Calculated properties

o-HfO2 (space group Pca2_1, #29), fluorine–vacancy defect pair (F_O–V_O), charge 0, spin 1/2, on the O site with 3 Hf at a mean 2.10 Å and the O site with 4 Hf at a mean 2.18 Å, about C1 symmetry, nucleus: Hf with 6 O at 2.06 to 2.22 Å, 3.25 Å from the atom with the most spin / PBEsol on HSE06 geometries (remark: the electron may be partly the host's own) / Voronoi spin population of the atom 0.128 electrons
gas-phase protolysis NbCp(CO)4 + CH3OH → Nb(CH3O)(CO)4 + CpH / transition-state theory with Eckart tunneling on ωB97M-V//ωB97X-D3(BJ) (remark: this method missed its lab check on rates) / log10 of the ratio of reaction rate to collision rate at 100 °C in the high-pressure limit -23.7 / log10 of the ratio of reaction rate to collision rate at 200 °C in the high-pressure limit -19.8 / log10 of the ratio of reaction rate to collision rate at 300 °C in the high-pressure limit -17.3 / log10 of the ratio of reaction rate to collision rate at 400 °C in the high-pressure limit -15.5
reaction TiCpCl2* → TiCpCl* + Cl* on Si-terminated TiSi(210) (axes b < c < a) / RPBE//rev-vdW-DF2 (remark: this method puts whole depositions too far uphill) / reaction energy relative to isolated adsorbed species, without coadsorbate interactions 0.08 eV
InP (space group F-43m, #216), In primary knock-on atom (PKA), coordination 4 P, 144-atom box, 0 K, recoil angle ≈3° to [111] and 3° to a PKA-to-neighbor bond vector, impact parameter b = 0.1 Å for P 2.5 Å ahead / r2SCAN molecular dynamics / greatest distance of the primary recoil atom from its original site for an initial kinetic energy of 6.91 eV 1.61 Å / greatest distance of the primary recoil atom from its original site for an initial kinetic energy of 8.29 eV 1.83 Å / greatest distance of the primary recoil atom from its original site for an initial kinetic energy of 9.95 eV 2.19 Å / greatest distance of the primary recoil atom from its original site for an initial kinetic energy of 10.9 eV 3.10 Å / greatest distance of the primary recoil atom from its original site for an initial kinetic energy of 11.9 eV 4.45 Å
zircon-type HfSiO4, aluminum–phosphorus defect pair (Al_Si–P_Si), charge +1, spin 1/2, about Cs symmetry, nucleus: Hf with 8 O at 2.10 to 2.33 Å, 2.33 Å from the atom with the most spin / r2SCAN on HSE06 geometries (remark: the isotropic part lacks core polarization) / ¹⁷⁷Hf Fermi contact hyperfine interaction -9.98 MHz / ¹⁷⁷Hf anisotropic hyperfine parameter b (A∥ = a + 2b) -0.53 MHz
zinc-blende GaP (space group F-43m), vacancy of Ga, net spin 2 μB at charge -1 and 1 μB at charge -2 / HISS (remark: this method missed its lab check) / trap level Et − Ev (-2/-1) 1.08 eV / trap depth Ec − Et (-2/-1) 1.46 eV
wurtzite GaN (space group P6_3mc, #186), boron–fluorine defect pair (B_Ga–F_N), q = +1, S = 1/2, approximately C1 symmetry / DD-PBE0 on HSE06 geometries (remark: this charge is never the stable one) / summed spin population Σρ(B) 0.01 electrons / summed spin population Σρ(F) 0.12 electrons / summed spin population Σρ(Ga) 0.51 electrons / summed spin population Σρ(N) 0.36 electrons
added Sc atom in hydrogenated amorphous silicon carbide with 42% H (SiC:H), charge state +3, averaged over the lowest-energy site in each cell / DFT-r2SCAN (remark: this method missed its lab check; the glass is a bond-switching model; charge or spin leaves the guest in some cells) / shortest Sc–X distance (X = any atom) 2.01 Å
reaction Sc(N(CH3)2)3* → Sc(N(CH3)2)2* + N(CH3)2* on Al/Sc-terminated Al3Sc(111) precovered with 15.3 Al per nm², 2.03 nm² surface supercell / RPBE//rev-vdW-DF2 (remark: the surface itself rearranges; an adsorbed state may be short-lived; only an estimate, as no saddle converged) / energy barrier for the surface reaction from the adsorbed initial state 0.96 eV
TiSi2 (space group Fddd, #70), bismuth dopant on a silicon site, rich limits from the elemental reference phases or the onset of spontaneous vacancy formation, neglecting secondary compound phases / DFT-r2SCAN (remark: not checked against measurements) / solution energy of Bi under Ti-rich conditions, relative to bulk Bi 1.65 eV / solution energy of Bi under Si-rich conditions, relative to bulk Bi 2.44 eV
monoclinic ZrO2 (space group P2_1/c, #14), chromium dopant on a zirconium site, charge -1, spin 3/2, about C1 symmetry, nucleus: O with 1 Cr at 2.05 Å and 2 Zr at 2.06 to 2.14 Å, 2.05 Å from the atom with the most spin / DFT-HSE06 / principal component of A(¹⁷O) with the smallest absolute value 1.86 MHz / ¹⁷O A-tensor eigenvalue of intermediate magnitude 2.84 MHz / principal component of A(¹⁷O) with the largest absolute value 6.07 MHz / core-polarisation term of the isotropic ¹⁷O HFCC -0.32 MHz
polar o-HfO2 with 6.25% of the cations replaced by Lu and 1.56% of the O sites left vacant as compensation, coherently strained (111) film, +2% biaxial, disorder represented by one Hf30Lu2O63 quasirandom cell, single ferroelectric domain, 1-axis long, 3-axis parallel to the fluorite-referenced polarization / DFT-PBEsol (remark: not checked against measurements) / elastic modulus C44 77 GPa / elastic modulus C55 59 GPa / elastic modulus C66 101 GPa
otherwise H-covered cubic SiC(001)-2×1 (3C polytype), reaction H2(g) + Cl* → H* + HCl(g) (exchange with a surface group; the two bonds swap partners) at a surface Si atom, next to an H-covered Si atom, in-plane cell area 1.52 nm² / RPBE//r2SCAN+rVV10 (remark: not checked against measurements) / E_ads before reaction (negative = bound) 0.01 eV / reaction energy from separated reactants to separated products 0.52 eV / E(adsorbed products) − E(separated reactants), before desorption 0.59 eV / desorption energy of the gas-phase product -0.07 eV
Ru2Al3 (space group I4/mmm, #139), substrate-free layer, 1.26 nm thick, parallel to the (101) plane, 21 atomic layers, symmetric Al termination, as-cut d12 = 0.58 Å to the subsurface Al layer, T = 300 K, I ∥ [1-1-1] / PBEsol on rescaled r2SCAN geometries (remark: not checked against measurements) / conductance per unit width in the ballistic limit 5.27 G₀/nm / Sharvin conductance per unit area 0.324 ×10¹⁵ S/m² / ballistic conductance per unit area relative to bulk 0.977 / electrical conductivity normalized to the bulk value for the same constant relaxation time 0.751
antipolar Pbca-HfO2 with 6.25% of the host cations replaced by erbium and 1.56% of the oxygen sites left vacant to compensate, +2% biaxial strain relative to the polar phase's (111) plane, lowest-energy orientation for this phase, one Hf30Er2O63 SQS cell / r2SCAN+rVV10 (remark: not checked against measurements) / relative energy with respect to the ferroelectric Pca2_1 film -10.7 meV per formula unit
the aqueous cleavage of the Si-O bond of Si(OH)3-OH by water (helped by NH3), 3 further explicit waters, etchant at 1 mol/L, associative path / PBE0-D3(BJ)/SMD//B3LYP-D4 (remark: this method missed its lab check) / Gibbs free energy of the reactant complex relative to the separated reactants at 25 °C 12.7 kJ mol⁻¹ / G(TS1) − G(separated reactants) for Si–O formation at 25 °C 61.5 kJ mol⁻¹ / Gibbs free energy of the first intermediate (adduct) relative to the separated reactants at 25 °C 52.4 kJ mol⁻¹ / ΔG of the second intermediate vs. separated reactants (adduct, 25 °C) 43.4 kJ mol⁻¹ / Gibbs energy ΔG at 25 °C of the third intermediate (an adduct) referenced to infinitely separated reactants 52.6 kJ mol⁻¹ / TS4 Gibbs energy ΔG referenced to the separate reactants at 25 °C (Si–O bond rupture) 64.4 kJ mol⁻¹
non-crystalline Ga-Zn oxide of metal composition Ga:Zn = 2:1, Ga atom (with a share of the trapped electrons; neighbours O at 1.85, 1.94 and 1.99 Å; nearest metal Ga at 2.38 Å; 2.45 Å from the defect) at interstitial H (charge -1; as a hydroxyl; nearest metals Ga at 2.4 Å, Zn at 2.5 Å, Ga at 2.7 Å, Zn at 2.8 Å and Ga at 2.9 Å) / DFT-r2SCAN (remark: a learned potential made the glass; metals trap two of the electrons; includes a lasting rearrangement of the glass) / number of s electrons gained within the atom's sphere on introducing the defect 0.14
Cu(C9H6NO)(H2O)4⁺ (aq), octahedral, doublet, ligand bound by 1 phenolic O and 1 ring N; ligand, in any protonation state: 8-hydroxyquinolinate / ωB97M-V/SMD//B3LYP-D4 with no outer waters / Cu partial atomic charge (IAO) 1.40 e / intrinsic atomic orbital charge on the 8-hydroxyquinolinate ligand -0.65 e / ⟨q_IAO⟩ of the H₂O ligands 0.06 e / IAO partial charge of the most positively charged hydrogen atom 0.437 e / spin population at the Cu center 0.74
polar orthorhombic (Pca21) Hf0.5Zr0.5O2 with La on 6.25% of the cation sites and W on 3.12% of the cation sites, stress-free, one quasi-random Zr15Hf14La2WO64 cell, uniform polarization reversal with the polar and spacer layers swapping roles / DFT (LDA) (remark: not checked against measurements) / polarisation switching barrier 35.5 meV per formula unit / energy difference between the reversed and initial states at fixed dopant positions 1.4 meV per formula unit / switched charge density along c divided by two (Ps) 54.2 μC/cm2
adsorbate-free monoclinic WO3(001), reaction N2H4 → NHNH2* + H* (dissociative adsorption), surface cell area 1.08 nm² / r2SCAN+rVV10 (remark: not checked against measurements) / E_ads before reaction (negative = bound) -1.70 eV
β-Si3N4 (space group P63/m), Al on Si's site next to Al on Si's site, charge -1, spin 1/2, about Cs symmetry, nucleus: Si with 4 N at 1.69 to 1.75 Å, 4.4 Å from the atom with the most spin, mean of 2 alike / DFT-HSE06 (remark: the isotropic part lacks core polarization) / smallest-magnitude principal value of the ²⁹Si hyperfine tensor 0.53 MHz / median-magnitude eigenvalue of A(²⁹Si) 0.92 MHz / ²⁹Si principal hyperfine coupling constant of largest magnitude 1.00 MHz
α-cristobalite SiO2(101) with 4.9 single silanols per nm², etch step (*CH2)Si(CH3)3 + HCl(g) → *CH3 + SiCl(CH3)3(g) (HCl breaking the last Si-C back bond), 1.63 nm² cell / transition-state theory on HSE06-D3(BJ)//r2SCAN+rVV10 with a CCSD(T) cluster correction (remark: r2SCAN+rVV10 missed its lab check on barriers) / log10 of the elementary-step rate per free surface site in s⁻¹ from the gas at p = 1 Torr and T = 25 °C -14.6 / log10 of the elementary-step rate per free surface site in s⁻¹ from the gas at p = 1 Torr and T = 250 °C -7.4 / log10 of the elementary-step rate per free surface site in s⁻¹ from the gas at p = 1 Torr and T = 600 °C -3.6 / log₁₀ of the surface reaction rate constant k (s⁻¹) from the adsorbed state at 25 °C -9.0 / log₁₀ of the surface reaction rate constant k (s⁻¹) from the adsorbed state at 250 °C 0.2 / log₁₀ of the surface reaction rate constant k (s⁻¹) from the adsorbed state at 600 °C 5.0
surface step N2H4* + F* → NH2NH* + HF* on the Hf/N-terminated (100) face of HfN / harmonic transition-state theory on RPBE//rev-vdW-DF2 (remark: freeing the products takes more than this barrier; a lower minimum lies just before the saddle; probably too high; no saddle, and the path may rise further; a reactant or product has no intact minimum) / log10 of the forward rate constant in site⁻¹ s⁻¹ at 200 °C and unit coverages -0.4 / log10 of the forward rate constant in site⁻¹ s⁻¹ at 300 °C and unit coverages 2.1 / log10 of the forward rate constant in site⁻¹ s⁻¹ at 400 °C and unit coverages 4.0
Ru (space group P6_3/mmc, #194), Rh randomly substituted for Ru, 6.2 for every 100 atomic sites of the perfect crystal / r2SCAN on PBEsol geometries / N(EF) 0.88 states/(eV atom)